Computed values

Q: What does optB88-vdW//rev-vdW-DF2 give for the reaction HF* → F* + H* on Mo/Si-terminated tetragonal MoSi2(110) (remark: not checked against measurements)?
A: The reaction energy with each species adsorbed separately is -1.01 eV.

Task: estimate the rev-vdW-DF2 result for the reaction Ta(CH3NCH2)* → Ta* + CH3NCH2* on N-terminated ε-TaN(10-11).
Answer: length of the breaking Ta-N bond in the transition state 3.02 Å, modulus of the imaginary harmonic frequency of the transition structure on a rigid slab 111 cm^-1, q_Bader(ads) at the TS 0.07 e and E_ZPE(TS) − E_ZPE(IS) -0.03 eV

Task: estimate the transition-state theory on r2SCAN+rVV10 (no better than guessing on published processes) result for the initial uptake of (cyclopentadienyl)tris(dimethylamido)hafnium with no inhibitor on bare Cu(111) vs. a-SiO₂ (4.1 OH/nm²) (precursor pressure of 10 Pa) (remark: this method missed its lab check on sticking probabilities; first steps on ideal surfaces, not a film's selectivity; one patch of a glass that a learned potential made; the slab has a lower form; this approach missed its lab check on selectivity; uptake on Cu(111) may be too high).
Answer: lg of the substrate-to-substrate uptake rate ratio, Cu(111) divided by SiO₂, T = 150 °C 0.0, lg of the substrate-to-substrate uptake rate ratio, Cu(111) divided by SiO₂, T = 250 °C -0.1 and lg of the substrate-to-substrate uptake rate ratio, Cu(111) divided by SiO₂, T = 350 °C -0.8

Q: What does rev-vdW-DF2 give for SiCl₂F/CoSi(100) with mixed Co/Si termination (remark: this method missed its lab check)?
A: The formation energy (gas-phase reference states: HF, SiH₄, HCl, H₂) is -4.22 eV.

Q: What does harmonic transition-state theory on optB88-vdW//rev-vdW-DF2 give for the reaction Ir(C2H4)(Cp)* → Ir(Cp)* + C2H4* on Ir(111) (remark: the same calculation in rev-vdW-DF2 missed its lab check on barriers; the barrier may be far too high, as the path may not begin at the reactant's lowest pose)?
A: The log10(k1/s⁻¹), forward step, T = 200 °C is 3.7, the log10(k1/s⁻¹), forward step, T = 300 °C is 5.5, the log10(k1/s⁻¹), forward step, T = 400 °C is 6.7 and the log10 of the reverse rate coefficient in s⁻¹ per surface site at 300 °C, for unit coverages of the reacting species is 1.0.

Q: What does LC-ωPBE-D3(BJ)/SMD//B3LYP-D4 give for the reaction of Si(OH)(CH₃)₃ with HF in water to give CH₄ and SiF(OH)(CH₃)₂ (undissociated species, c = 1 mol/L, pure H2O as implicit solvent only) (remark: checked against only a few measurements; the continuum hydrates HF too weakly)?
A: The free-energy change ΔG from reactants to products at 25 °C is -142.8 kJ mol⁻¹.

Q: What does r2SCAN with semicore states give for an O atom (bonded to 1 In, 1 Ga and 2 Zn at 1.92 to 2.18 Å) in amorphous InGaZnO4 (defect-free, quenched sample 8) (remark: such values missed their lab check; a learned potential made the glass)?
A: The C_Q(¹⁷O) is 3.22 MHz.

Task: estimate the harmonic transition-state theory on rev-vdW-DF2 result for the reaction Al(N(CH3)2)3* → Al(N(CH3)2)2* + N(CH3)2* on Al-terminated γ-TiAl(110) (remark: this method missed its lab check on barriers).
Answer: log10(k1/s⁻¹), forward step, T = 200 °C 6.1, log10(k1/s⁻¹), forward step, T = 300 °C 7.2, log10(k1/s⁻¹), forward step, T = 400 °C 8.0, log10 of the reverse rate coefficient in s⁻¹ per surface site at 300 °C, for unit coverages of the reacting species 3.9 and log₁₀ of the surface reaction probability per collision from the gas phase at 300 °C 0.0

Q: What does B2GP-PLYP-D3(BJ)//ωB97X-D3(BJ) give for the gas-phase dissociative ionization e⁻ + SiF2ClBr → SiF2Br⁺ + Cl + 2 e⁻ (remark: not checked against measurements)?
A: The thermochemical threshold at 0 K is 13.14 eV.

Q: What does HSE06-D3(BJ) on r2SCAN+rVV10 geometries give for a bilayer of α-In2Se3-type Ga2S3 (fourfold side up) on α-In2Se3-type Ga2S3 (fourfold side down) midway between AbBcA BaCcB and AbBcA CbAaC stacking (atomic planes listed from the bottom, A/B/C for anions and a/b/c for cations) (remark: not checked against measurements; sensitive to the layer spacing, which this method didn't relax)?
A: The relative stacking energy (AbBcA BaCcB set to zero) is 20.84 meV per unit cell.

Task: estimate the PBEsol ΔSCF on r2SCAN+rVV10 geometries result for a Ti atom (bonded to 4 Br, and to N of the surface) of intact adsorbed TiBr4 on β-Si₃N₄(0001) surface with 6.0 NH₂ and 6.0 NH groups per nm² (surface coverage 0.67 nm⁻²) (remark: its lab check passed, but had no case like this; its calibration, in a metal, may not carry over; less sure, as electrons probably drifted into a level that the hole pulls down; less sure for a transition metal in a compound).
Answer: binding energy Eb of the titanium 2p3/2 level with respect to the vacuum level of the surface without adsorbates (calibrated to one measured line) 460.81 eV

Q: What does r2SCAN give for In,Ta-codoped polar orthorhombic ZrO₂ (Pca2₁) with 12.5% In and 12.5% Ta on the cation sites (σ = 0, Zr₂₄In₄Ta₄O₆₄ SQS (one configuration), homogeneous P reversal through P4_2/nmc) (remark: the same calculation in r2SCAN+rVV10 missed its lab check; real films switch at far lower fields)?
A: The intrinsic coercive field from the maximum slope of the switching path, forward is 16.3 MV/cm and the intrinsic coercive field from the maximum slope of the switching path, backward is 16.4 MV/cm.